Pb₃S₂Te (space group #139) by PBE (remark: doubtful: it includes the strain energy of another functional's geometry) → formation energy -0.40 eV/atom
ScB₂ (space group #191), at the lattice parameters of YB₂ by PBEsol → density of states within about 0.2 eV of the Fermi level 0.369 states/eV per atom, mean Fermi velocity 5.547 10⁵ m/s